Calculated properties

Ca$_2$CdO$_3$ (P-3m1, #164) | DFT-r2SCAN (remark: without LO-TO splitting) | highest Γ-point phonon frequency 506 cm⁻¹